Computed values

Formula; Case; Method; Remark; Interatomic Au-Cl distance in the activated complex (bond made by the reaction) [Å]; Au-Cl separation at the saddle point (bond broken in the reaction) [Å]; Lower bound on the magnitude of the transition-state imaginary frequency [1/cm]
Au(111) with a terrace Cl coverage of 3.4 nm⁻²; etch step *AuCl2 + *Cl → AuCl3(g) (the Au is an adatom, and takes Cl from the terrace), 1.16 nm² cell; r2SCAN+rVV10; the saddle may be that of another motion; 2.39; 4.93; 24